With DFT-r2SCAN, we obtain for Na at the Ba position in Ruddlesden-Popper ZrBa2O4 (1 in 10) a maximum atom-resolved spin moment of 0.104 μ_B.

Calculations on Al substituting for Ga (next to 4 Co and 4 Fe) in FeCo3Ga4 (P4/mmm) (25% Al) with r2SCAN+rVV10 (remark: doubtful: it relaxed to a cell whose proportions differ from the given one's by over 8%) yield a mean density of states in a window of roughly ±0.4 eV centred on EF of 0.464 states/eV per atom, a spin polarisation near the Fermi level of -11.81 %, a cell spin magnetic moment of 2.842 μ_B and a maximum atom-resolved spin moment of 2.550 μ_B.

Calculations on the (010) β-NaFeO2-type CdGeN2 surface (3.4 Å film) with DFT-HSE06 yield an ionization energy of 6.17 eV.

Calculations on neutral Ti on the Au site in tetragonal Ti-Pt-Au compound TiPtAu (I4mm) (27-atom cell) with vdW-DF-cx yield a mean density of states in a window of roughly ±0.4 eV centred on EF of 0.700 states/eV per atom.